When SrCaTiSnO6 in Pmmm, no. 47 is calculated with PBE (remark: doubtful: the cell and its end members may not have kept one structure), the energy of mixing from Sr2TiSnO6 and Ca2TiSnO6 in the P4/mmm structure is 1.126 meV/atom.